Calculated properties

r2SCAN+D3(BJ)+SOC run on TaRh2B4 (Immm), +1.5% uniaxial strain along [001], other dimensions held finished: density of states within about 0.2 eV of the Fermi level = 0.211 states/eV per atom, energy relative to the unstrained cell = 3.723 meV/atom, uniaxial stress, positive in tension = 8.478 GPa
r2SCAN run on YB2 (I4/mmm) finished: density of states within about 0.2 eV of the Fermi level = 0.546 states/eV per atom, mean Fermi velocity = 5.364 10⁵ m/s
r2SCAN+SOC run on AgCu2AuSn2 (I4mm) finished: density of states within about 0.2 eV of the Fermi level = 0.301 states/eV per atom
PBEsol run on NbB₃ (R3̄m) finished: density of states within about 0.2 eV of the Fermi level = 0.417 states/eV per atom, shear modulus (Hill average) = 191.1 GPa, Young's modulus (Hill average) = 455.9 GPa, elastic constant C11 = 532.9 GPa, elastic constant C12 = 113.7 GPa, elastic constant C13 = 135.7 GPa